DFT results

crystal & symmetry & system & method & remark & electron effective mass [mₑ] \\
\hline
Sn4S5Se3 & R3m & -0.75% uniaxial strain along [1-100] & r2SCAN & - & 0.37 \\
GeSiC2 & R3m & - & PBEsol & - & 0.31 \\
matlockite (PbFCl) & P4/nmm & at 2 GPa & PBE & - & 0.41 \\
BiSbSTe₂ & R3m & -1% equibiaxial strain in (0001) & r²SCAN+D4 & doubtful & 0.20 \\